We ran r2SCAN on Ag3InCl2F6 (C2/m) and found that its cell volume per atom is 16.8 Å^3/atom.

We ran r2SCAN+rVV10 on CsInGeCl6 (P312) and found that its cell volume per atom is 33.5 Å^3/atom.

When Mg6Ir5Zn (Cmmm) is calculated with r2SCAN, the cell volume per atom is 15.0 Å^3/atom.

We ran r2SCAN+rVV10 on Ba9Sb3N2 (P-3m1) and found that its cell volume per atom is 34.8 Å^3/atom.

When Mg5Pd2Au (Pbam) is calculated with r2SCAN, the cell volume per atom is 17.5 Å^3/atom.

We ran r2SCAN on Y2Cu3Zn4 (Fmmm) and found that its cell volume per atom is 16.6 Å^3/atom.

We ran r2SCAN on Zr3Ti3GeSi2 (P-62m) and found that its cell volume per atom is 17.8 Å^3/atom.

We ran r2SCAN+rVV10 on Cs2OsOCl5 (I4mm) and found that its cell volume per atom is 28.0 Å^3/atom.

We ran r2SCAN+rVV10 on Ba2AuAs2 (C2/m) and found that its cell volume per atom is 29.4 Å^3/atom.

When Sc2V4Zn3N3 (C2/c) is calculated with r2SCAN, the cell volume per atom is 12.5 Å^3/atom.

When Sr2Au3In4Sn (P-4m2) is calculated with r2SCAN, the cell volume per atom is 25.7 Å^3/atom.

We ran r2SCAN+U on RbV2MoO8 (P-1) and found that its cell volume per atom is 17.1 Å^3/atom.